Calculated properties

r²SCAN gives Ba<sub>3</sub>Lu<sub>2</sub>Mg<sub>2</sub>Zn<sub>3</sub>O<sub>11</sub> (F-43m, cubic) a net magnetic moment of 0.0 μB/atom.

r²SCAN+U gives AgCuO<sub>2</sub> (R-3m, rhombohedral) a net magnetic moment of 0.0 μB/atom.

r²SCAN predicts that Mg<sub>2</sub>PdSb (Fm-3m, cubic) has a net magnetic moment of 0.0 μB/atom.

r²SCAN predicts that CaAuGa (Pnma, orthorhombic) has a net magnetic moment of 0.0 μB/atom.

r²SCAN gives Ag<sub>3</sub>In<sub>8</sub>Ga (C2, monoclinic) a net magnetic moment of 0.0 μB/atom.

r²SCAN predicts that Fe<sub>5</sub>Co<sub>4</sub>Al (P4/mmm, tetragonal) has a net magnetic moment of 2.0 μB/atom.

r²SCAN+U gives Cu2NiO2 (C2/c) a net magnetic moment of 0.0 μB/atom.

r²SCAN predicts that Sr2MgTeO6 (C2/m) has a net magnetic moment of 0.0 μB/atom.

vdW-DF-cx gives PaTe (Cmcm) a net magnetic moment of 0.0 μB/atom.

r²SCAN gives LiBe<sub>2</sub>AlS<sub>4</sub> (I-42m, tetragonal) a net magnetic moment of 0.0 μB/atom.

r²SCAN gives LiIn<sub>2</sub>S<sub>4</sub> (Fd-3m, cubic) a net magnetic moment of 0.1 μB/atom.

r²SCAN predicts that Os2GaGe2 (P-4c2) (remark: the magnetic order is undecided) has a net magnetic moment of 0.1 μB/atom.